Calculated properties

When the point defect V_S^{0} (site 2 of 2) in Pt3TeS2Se3 (Cm) (27 atoms/cell) is calculated with BEEF-vdW, the N(E) within ~0.4 eV of EF is 0.297 states/eV per atom.

We ran LDA on the point defect Zr_Hf (site 1 of 3) in hafnium titanium nitride (Hf6TiN7) (I4/mmm) (x_Zr = 16.7%) and found that its N(E) within ~0.4 eV of EF is 0.338 states/eV per atom.

We ran v2-sregTM on the Rh-Pt-In compound Rh2PtIn (I4/mmm) and found that its N(E) within ~0.4 eV of EF is 1.083 states/eV per atom.

We ran r²SCAN+rVV10 on a neutral Sn-on-Ge antisite in SnGeTe3 (P-31m) (30-atom cell) and found that its N(E) within ~0.4 eV of EF is 0.320 states/eV per atom.

We ran PBEsol on the point defect Au_Ir in Ir-Co-Ni compound IrCo5Ni (I4mm) (1-in-5 replacement) and found that its N(E) within ~0.4 eV of EF is 1.220 states/eV per atom, its electron spin polarization in an energy window around EF is -45.91 %, its net spin magnetisation per cell is 43.97 Bohr magnetons and its largest local spin magnetic moment μ_spin is 1.749 Bohr magnetons.

We ran MS0 on Cd substituting for Mg in MgHfZn2 (Fm-3m) (1 in 8) and found that its N(E) within ~0.4 eV of EF is 0.323 states/eV per atom.

We ran LDA on Co substituting for Cu in Cu2GeTe3 (Cm) (1 in 10) and found that its N(E) within ~0.4 eV of EF is 0.332 states/eV per atom, its electron spin polarization in an energy window around EF is -14.76 %, its net spin magnetisation per cell is 1.836 Bohr magnetons and its largest local spin magnetic moment μ_spin is 1.580 Bohr magnetons.

When a neutral C vacancy (site 3 of 6) in Ta4NbV3C8 (Pmm2) (32-atom cell) is calculated with HSE06, the N(E) within ~0.4 eV of EF is 0.314 states/eV per atom.

When the Ba-Sr-In compound Ba2SrIn (P1) is calculated with HSE06, the N(E) within ~0.4 eV of EF is 0.973 states/eV per atom.

We ran r²SCAN on the point defect Cl_N (next to 2 Hf and 4 Sc) in scandium hafnium nitride (Sc5Hf3N8) (R-3m) (1-in-16 replacement) and found that its N(E) within ~0.4 eV of EF is 0.235 states/eV per atom.

When a neutral N vacancy (site 1 of 2) in Hf3NbMo2N6 (R3) (48-atom cell) is calculated with r²SCAN, the N(E) within ~0.4 eV of EF is 0.301 states/eV per atom.

We ran PBEsol on the point defect Cu_Ti^{0} (next to 8 Al and 4 Ti) in Ti-Cu-Al compound Ti5Cu2Al3 (P-1) (30 atoms/cell) and found that its N(E) within ~0.4 eV of EF is 0.891 states/eV per atom.